Computed values

According to r2SCAN on HSE06 geometries, Co_Ti in anatase titanium dioxide (charge +2, spin 3/2, about C1 symmetry, nucleus: Ti with 6 O at 1.86 to 2.32 Å, 3.13 Å from the atom with the most spin) (remark: not checked against measurements; a lower, rearranged state exists) has a ⁴⁷Ti quadrupolar coupling constant of 28.1 MHz.